First-principles data

- FePtCu intermetallic in Imm2, (100) facet, thickness t = 5.4 Å: PET-OMat-S (machine-learned potential) E_surf 1.92 J m-2
- lanthanum orthovanadate (LaVO₄) in I4₁/a, (001) facet, thickness t = 11.9 Å: r2SCAN+D3(BJ)-ATM E_surf 0.85 J m-2
- calcium magnesium telluride (Ca₄MgTe₅) in R3̄m, (112̄0) facet, thickness t = 8.8 Å: PBEsol E_surf 0.62 J m-2
- zirconium palladium silicide (ZrPd₂Si₂) in Cmc2₁, (010) facet, thickness t = 5.6 Å: HSE06 (remark: doubtful: it includes the strain energy of another functional's geometry) E_surf 1.91 J m-2
- barium tin telluride (BaSn₂Te₃) in P3̄m1, (112̄0) facet, thickness t = 9.2 Å: HSE06 (remark: doubtful: it includes the strain energy of another functional's geometry) E_surf 0.22 J m-2
- tungsten ruthenium selenide (W₂RuSe₄) in P1̄, (010) facet, thickness t = 13.2 Å: PBEsol E_surf 0.40 J m-2
- scandium platinum selenide (Sc₆PtSe₂) in P6̄2m, (101̄0) facet, thickness t = 12.9 Å: HSE06 (remark: doubtful: it includes the strain energy of another functional's geometry) E_surf 0.65 J m-2
- Ti₄IrCo intermetallic in P4/mmm, (110) facet, thickness t = 8.5 Å: PET-OMat-S (machine-learned potential) E_surf 1.83 J m-2
- lanthanum lutetium scandium oxide (La₂LuScO₆) in P6̄m2, (112̄0) facet, thickness t = 7.5 Å: r2SCAN+D3(BJ)-ATM E_surf 1.18 J m-2
- scandium zinc nitride (Sc₃ZnN) in R3̄c, (101̄0) facet, thickness t = 3.5 Å: PET-OMAD-S+D3(BJ) (machine-learned potential) E_surf 1.95 J m-2
- Mg₃Y₂Au₄ intermetallic in P3̄m1, (101̄0) facet, thickness t = 16.4 Å: r2SCAN+D3(BJ) (remark: doubtful: the cells may differ in a second way, such as a distortion that only some of them made, so their differences needn't come from the stated change) E_surf 1.29 J m-2
- ordered InP₀.₄As₀.₂Sb₀.₄ in Imm2, (100) facet, thickness t = 8.7 Å: LDA (remark: doubtful: it includes the strain energy of another functional's geometry) E_surf 0.59 J m-2
- zirconium niobium molybdenum nitride (ZrNb₂MoN₄) in P3m1, (112̄0) facet, thickness t = 7.5 Å: r2SCAN E_surf 2.22 J m-2
- Mg₂Ga intermetallic in P6̄2m, (101̄0) facet, thickness t = 14.0 Å: vdW-DF2 (remark: doubtful: it includes the strain energy of another functional's geometry) E_surf 0.49 J m-2
- HfZr₂Co₃ intermetallic in P3̄m1, (101̄0) facet, thickness t = 3.8 Å: HISS (remark: doubtful: it includes the strain energy of another functional's geometry) E_surf 2.55 J m-2
- MnCo₄ intermetallic in I4/m, (101) facet, thickness t = 8.7 Å: SevenNet-0 (machine-learned potential) E_surf 1.96 J m-2
- InAl3P2Sb2 in R3m, (11-20) surface, 4.2 Å film: PBEsol+D3 (remark: doubtful: it includes the strain energy of another functional's geometry) E_surf 0.69 J m-2
- FePt₂Ni intermetallic in I4̄m2, (100) facet, thickness t = 9.3 Å: AM05 (remark: doubtful: it includes the strain energy of another functional's geometry) E_surf 2.51 J m-2
- LiPoO₂Br in P2₁/m, (010) facet, thickness t = 6.1 Å: BEEF-vdW (remark: doubtful: it includes the strain energy of another functional's geometry) E_surf 0.43 J m-2
- La3Y2Au3 in Immm, (010) surface, 8.0 Å film: PET-OMAD-S (machine-learned potential) E_surf 0.69 J m-2
- Ta2MoN3 in P-6m2, (11-20) surface, 4.4 Å film: HSE06 (remark: doubtful: it includes the strain energy of another functional's geometry) E_surf 2.96 J m-2
- calcium niobium boride (CaNbB₄) in P6/mmm, (112̄0) facet, thickness t = 9.3 Å: SOGGA (remark: doubtful: it includes the strain energy of another functional's geometry) E_surf 2.92 J m-2
- lanthanum aluminum germanide (La₈Al₂Ge) in C2/m, (100) facet, thickness t = 8.8 Å: MACE-MPA-0 (machine-learned potential) E_surf 0.87 J m-2
- Sc₃AuIn₂ intermetallic in P4/mmm, (101) facet, thickness t = 12.7 Å: vdW-DF3-opt1 (remark: doubtful: it includes the strain energy of another functional's geometry) E_surf 1.46 J m-2